Simulation summary

compound	space group	system	functional	result	observed
In4Al2AsPSb4	C2	-	WC	heat of formation -0.14 eV/atom	-
ordered GeS0.5Te1.5	Cm	-	rVV10	electronic density of states near the Fermi level (within about 0.4 eV) 0.471 states/eV per atom; frequency of the highest optical mode at Γ in the computed cell 340.3 1/cm	-
CuNi2Pt3	P4/mmm	-	DFT (PBEsol)	mean atomic volume 13.0 Å³ per atom	-
AsBr5ClMgRb	P1	-	r²SCAN+SOC	heat of formation -1.38 eV/atom	-
F6LiRu	P312	-	DFT (PBEsol)	maximum site-projected spin moment 1.716 μB	-
Pb2AlTaO6	Fm-3m	-3% biaxial strain in the (001) plane, other dimensions held	r2SCAN meta-GGA	calculated E_g (direct) 3.040 eV	-
AsLi2Na	Fm-3m	-	DFT (PBEsol)	electron effective mass 0.29 m0	-
Ti4AuGaC2	P-6m2	-	SevenNet-0 (machine-learned potential)	mean atomic volume 14.0 Å³ per atom	-
O2Te	Fdd2	under 15 GPa	DFT-LDA	calculated VBM–CBM gap 3.03 eV	O2Te (amorphous) at ambient pressure: optical gap = 3.44 eV
AgAl2RuTi2	P-6m2	-	HSE06 hybrid DFT	electronic density of states near the Fermi level (within about 0.2 eV) 0.383 states/eV per atom	-
As4O2SSe3	P1	-	r²SCAN+D3(BJ)	calculated VBM–CBM gap 0.68 eV	-
Ag4SSe7Si2Zn2	P1	-	PBEsol+U	calculated VBM–CBM gap 1.02 eV	-